First-principles data

PBEsol ΔSCF on r2SCAN geometries gives an O atom (bonded to 2 Hf at 1.97 to 2.04 Å and 1 La at 2.41 Å; bonded to the added La; 2.7 Å into the monoclinic HfO2(001) from the electrode's outer plane) at La on Ti's site (0.5 Å outside the electrode's outer plane) in a stack of monoclinic HfO2(001) between Ti3AlC(001) electrodes (remark: atoms' shifts narrowly missed their lab check; one small model of the interface; atoms move off their sites; the stack's own moments are left out; the oxide's binding energies are probably too high) an O 1s BE (vs. EF, calibrated to one measured line) of 530.86 eV.

PBEsol ΔSCF on r2SCAN+rVV10 geometries gives a surface O atom (bonded to H and 2 Al, and to W of the adsorbate; donating 2 H bonds to O; level with the adsorbate-free surface's top heavy atom) beside the adsorbed product of the step O-H* + O-WF5* → (O)2WF4* + HF (earlier: WF6 binds at O-H and loses F as HF) on hydroxylated alpha-phase Al₂O₃ (0001) with 15.3 × 10¹⁴ bridging OH groups per cm² (areal coverage of 0.73 per square nanometer) (remark: its lab check passed, but had no case like this; the product may have lower forms) an EB(O 1s) (adsorbate-free surface E_vac = 0, calibrated to one experimental line) of 536.11 eV and an O 1s BE shift from the substrate signal of 1.77 eV.